- F substituting for one Ti atom 1.0 Å beneath the Si-terminated (021) surface of C49-TiSi2, axes a < c < b, F relaxes off the site: rev-vdW-DF2 (remark: the real surface would probably be partly covered by its own adatoms; metastable, as the impurity lies over 1 eV lower away from the site) Δz of F from the topmost clean-surface atoms (positive outward) -0.32 Å, off-site displacement of F 1.46 Å, shortest d(F–Si) 1.73 Å, F Bader charge -0.90 e, max. host atom displacement 1.05 Å
- F_Rh in Rh(100) (site depth 3.7 Å): rev-vdW-DF2 Δz of F from the topmost clean-surface atoms (positive outward) -3.38 Å, off-site displacement of F 0.45 Å, shortest d(F–Rh) 2.35 Å, F Bader charge -0.66 e, max. host atom displacement 0.05 Å